DFT results

* amorphous InGaZnO4, In atom (bonded to 6 O at 2.09 to 2.38 Å), defect-free, quenched sample 5: LAK on r²SCAN geometries (remark: such values missed their lab check, which had only other elements; a learned potential made the glass) C_Q(¹¹⁵In) 268 MHz